hybrid DFT (HSE06) gives BaLaAlSnO6 [#216] a net magnetization of 0.00 Bohr magnetons per atom.
DFT (r2SCAN) gives Hg3Pb [Cmcm] a net magnetization of 0.00 Bohr magnetons per atom.
DFT (r2SCAN) predicts that Sc3BiAs [P4/nmm] (remark: the magnetic order is undecided) has a net magnetization of 0.10 Bohr magnetons per atom.
r²SCAN+rVV10 predicts that PtSiS [#61] has a net magnetization of 0.00 Bohr magnetons per atom.
LAK gives ordered Na1.5Li0.5O [#2] a net magnetization of 0.00 Bohr magnetons per atom.
DFT (r2SCAN) predicts that Zr3S4 [Cmmm] has a net magnetization of 0.00 Bohr magnetons per atom.
DFT (r2SCAN) gives CuAs2O6 [C2/m] a net magnetization of 0.00 Bohr magnetons per atom.
DFT (r2SCAN) gives WAlGe [#43] a net magnetization of 0.00 Bohr magnetons per atom.
r²SCAN+rVV10 predicts that MgAlSbTe [#156] has a net magnetization of 0.00 Bohr magnetons per atom.
hybrid DFT (HSE06) gives Cd3B4O9 [#35] a net magnetization of 0.00 Bohr magnetons per atom.
r²SCAN+rVV10 gives Ag2HgGeTe3S [#8] a net magnetization of 0.00 Bohr magnetons per atom.
DFT (r2SCAN) gives Li3Ta8Ir8Al3Sn3Ge2 [R3m] a net magnetization of 0.00 Bohr magnetons per atom.
DFT (r2SCAN) predicts that CsBa2La18Cu32Au6 [#166] (remark: the magnetic order is undecided) has a net magnetization of 0.01 Bohr magnetons per atom.
DFT (r2SCAN) predicts that Cu4Be [#123] has a net magnetization of 0.00 Bohr magnetons per atom.
DFT (r2SCAN) gives Sr3Pd15Bi2 [#123] a net magnetization of 0.00 Bohr magnetons per atom.
r²SCAN+rVV10 gives Cu4Sn3As [#156] a net magnetization of 0.00 Bohr magnetons per atom.